| compound | symmetry | method | remark | result |
|---|---|---|---|---|
| NaTcO(AsO4) | C2/c | r2SCAN | - | formation energy -1.67 eV/atom |
| Ta27Os18C26 (tantalum osmium carbide) | P3 | r2SCAN | - | density ρ 16.76 g/cm³; decomposition energy ΔEd (compound minus competing phases) 38 meV/atom; cohesive energy 8.35 eV/atom; DOS at the Fermi level 0.37 per eV per atom |
| MgFeCo2 | R-3m | r2SCAN | - | magnetic moment 1.49 μB per atom |
| Ni2ZrRuCl12 | P2/c | r2SCAN+U+rVV10 | - | modulus of elasticity in shear 11 GPa; Young modulus 28 GPa |
| Ag2IrWO6 (silver iridium tungsten oxide) | R3 | r2SCAN | - | density ρ 8.43 g/cm³; decomposition energy ΔEd (compound minus competing phases) 129 meV/atom; cohesive energy 4.93 eV/atom; DOS at the Fermi level 0.14 per eV per atom |
| Fe2Si3 (iron silicide) | P-4c2 | r2SCAN | - | mean atomic volume 11.7 Å3/atom |
| MnCrO3 (manganese chromium oxide) | Cc | r2SCAN+U | the magnetic order is undecided | max. atomic moment 3.32 Bohr magnetons; spontaneous magnetization 0.23 T; energy by which FM order is favored over the best competing order -16.7 meV per magnetic atom |
| intermetallic NbWFe4(0001) surface | P63mc | r2SCAN | - | γ_surf 2.77 J/m2 |